DFT results

Q: What does r2SCAN give for orthorhombic Nb₂O₈TaW (No. 47)?
A: The calculated band gap is 0.00 eV.

Q: What does HSE06@PBE give for Rb2MgZnF6 (P4/mmm) (+1.5% biaxial strain in the (001) plane)?
A: The calculated band gap is 7.11 eV.

Task: estimate the HSE06@PBE result for GaAl2PAs2 (P3m1).
Answer: calculated band gap 2.00 eV

Q: What does HSE06@PBE give for tetragonal LiOH (lithium hydroxide) (No. 129) (+2% biaxial strain in the (001) plane, other dimensions held)?
A: The calculated band gap is 5.99 eV.

Q: What does HSE06 give for cubic AuBr₆Cs₂In (No. 225) (on the lattice of Cs2AgInBr6)?
A: The calculated band gap is 0.00 eV.

Q: What does PBE0@PBE give for orthorhombic FGe₂N (No. 39) (at 4.5 GPa)?
A: The calculated band gap is 1.53 eV.

Q: What does HSE06@PBE give for defect chalcopyrite ZnGa2Se4 (I-4) (+2.25% shear strain between [110] and [001])?
A: The calculated band gap is 2.31 eV.
In the lab, unstrained ZnGa2Se4 (defect chalcopyrite, I-4) shows a band gap of 2.2 eV (298 K, approximate).

Task: estimate the HSE06 result for tetragonal AgClINa (No. 123).
Answer: calculated band gap 1.38 eV

Task: estimate the LDA (VWN) result for a two-dimensional structure of Ga₂SeTe (+0.5% biaxial strain in its plane).
Answer: calculated band gap 1.08 eV

Q: What does LDA give for tetragonal GeMgO₂ (No. 99)?
A: The calculated band gap is 0.90 eV.

Q: What does SCAN give for tetragonal BaCaNb₂O₆ (No. 99)?
A: The calculated band gap is 0.00 eV.

Q: What does B3LYP give for cubic perovskite STO (-1% uniaxial strain along [001])?
A: The calculated band gap is 3.53 eV.
Experimentally, unstrained SrTiO3 (cubic perovskite, Pm-3m) has a band gap of 3.2 eV.

Task: estimate the PBE+D3(BJ) result for triclinic Br₅Cl₃HfTi (No. 1) (+3% biaxial strain in the (001) plane).
Answer: calculated band gap 1.65 eV

Task: estimate the PBE0@PBE result for CsCl-type CsBr (Pm-3m).
Answer: calculated band gap 6.15 eV
Measurements on it find a band gap of 7.3 eV (CsCl type, mostly low-temperature values).

Q: What does r2SCAN give for trigonal Al₂InSb₃ (No. 156)?
A: The calculated band gap is 1.20 eV.

Q: What does PBEsol give for orthorhombic AlTiW (No. 42) (-0.8% uniaxial strain along [010])?
A: The calculated band gap is 0.00 eV.